Calculated properties

Q: What does DFT (PBEsol) give for Cd2Zn3Se4Te in R3m?
A: The volume is 25.6 Å³ per atom.

Q: What does DFT (PBEsol) give for Nb4Pt in I4/m?
A: The bulk modulus is 209 GPa.